DFT results

GGA-PBEsol gives VNb₃Ta₂ in R3̄m, rhombohedral a density of states within about 0.2 eV of the Fermi level of 0.922 states/eV per atom.
vdW-DF3-opt1 predicts that RhHfP in P6̄2m, hexagonal has a density of states within about 0.2 eV of the Fermi level of 0.405 states/eV per atom.
LDA (VWN) predicts that Mo3GeSi2 in P4/mmm has a density of states within about 0.2 eV of the Fermi level of 1.057 states/eV per atom.
r2SCAN+rVV10 predicts that CsCl-type cobalt aluminide (under +4.5% shear between [001] and [110]) has a density of states within about 0.2 eV of the Fermi level of 0.392 states/eV per atom, a mean Fermi velocity of 3.167 10⁵ m/s, an energy relative to the unstrained cell of 11.62 meV/atom and a shear stress of 7.494 GPa.
r2SCAN+SOC predicts that GaNi₂Mo in P4/mmm, tetragonal (lattice parameters set to MoNi₂Al values) has a density of states within about 0.2 eV of the Fermi level of 0.833 states/eV per atom.
DFT-LDA gives InGeSb₂ in R3̄m, rhombohedral a density of states within about 0.2 eV of the Fermi level of 0.499 states/eV per atom and a mean Fermi velocity of 10.14 10⁵ m/s.
HSE gives PdAuSb in F4̄3m, cubic a density of states within about 0.2 eV of the Fermi level of 0.382 states/eV per atom and a mean Fermi velocity of 10.26 10⁵ m/s.
HSE12s gives CaLaRu2Sn2 in P4mm (+4.5% biaxial strain in the (001) plane) a density of states within about 0.2 eV of the Fermi level of 0.433 states/eV per atom, an energy relative to the unstrained cell of 56.00 meV/atom and a mean in-plane stress, positive in tension of 7.747 GPa.
HSE12s+SOC predicts that NiTe in R-3m (-2% uniaxial strain along [1-100]) has a density of states within about 0.2 eV of the Fermi level of 0.526 states/eV per atom and a mean Fermi velocity of 6.420 10⁵ m/s.
r2SCAN+D3(BJ) gives GaBa₅ in P4/mmm, tetragonal a density of states within about 0.2 eV of the Fermi level of 1.402 states/eV per atom.
HSEsol predicts that SnAuPd₄ in C2/m, monoclinic (uniaxial [001] strain of +1.5%) has a density of states within about 0.2 eV of the Fermi level of 0.290 states/eV per atom, an energy relative to the unstrained cell of 0.929 meV/atom and a uniaxial stress, positive in tension of 1.244 GPa.
DFT-LDA predicts that In₄PNSb₂ in Amm2, orthorhombic has a density of states within about 0.2 eV of the Fermi level of 0.328 states/eV per atom.
GGA-PBEsol predicts that InSc₂Te in R3m, rhombohedral (lattice parameters set to Sc₂InSe values) has a density of states within about 0.2 eV of the Fermi level of 0.716 states/eV per atom, a Drude plasma energy (mean over directions) of 2.988 eV, a Drude plasma energy (in the basal plane) of 3.097 eV, a Drude plasma energy (along c) of 2.758 eV, a resistivity times mean free path, ρλ (mean over directions) of 18.79 10⁻¹⁶ Ω m² and a resistivity times mean free path, ρλ (in the basal plane) of 16.60 10⁻¹⁶ Ω m².
vdW-DF-cx predicts that indium(I) selenide in P3̄m1, trigonal has a density of states within about 0.2 eV of the Fermi level of 0.294 states/eV per atom and a mean Fermi velocity of 8.244 10⁵ m/s.
r²SCAN predicts that Sn₂NiSrGe in I4mm, tetragonal has a density of states within about 0.2 eV of the Fermi level of 0.291 states/eV per atom, a Drude plasma energy (mean over directions) of 3.952 eV, a Drude plasma energy (in the basal plane) of 4.088 eV, a Drude plasma energy (along c) of 3.664 eV, a resistivity times mean free path, ρλ (mean over directions) of 22.43 10⁻¹⁶ Ω m² and a resistivity times mean free path, ρλ (in the basal plane) of 22.22 10⁻¹⁶ Ω m².
HSE gives Mg2AlSn in I4/mmm a density of states within about 0.2 eV of the Fermi level of 0.367 states/eV per atom, a mean Fermi velocity of 13.58 10⁵ m/s, a shear modulus (Hill average) of 19.83 GPa, a Young's modulus (Hill average) of 52.63 GPa, an elastic constant C11 of 69.79 GPa and an elastic constant C12 of 37.14 GPa.